{"formula": "GaN", "case": "(Cd_Ga + Mn_Ga) complex, charge 0, spin 3/2, about Cs symmetry, nucleus: Ga with 4 N at 1.93 to 2.00 Å, 3.17 Å from the atom with the most spin", "xc": "HSE06", "⁶⁹Ga nuclear quadrupole coupling eQV_zz/h [MHz]": 17.2, "η": 0.08, "spin density integrated over the atom's Voronoi cell [electrons]": 0.005, "s contribution to the site's PAW-sphere spin magnetisation [electrons]": 0.003, "PAW-sphere p spin population of the atom [electrons]": 0.003, "d-projected spin magnetization within the atom's PAW sphere [electrons]": -0.001}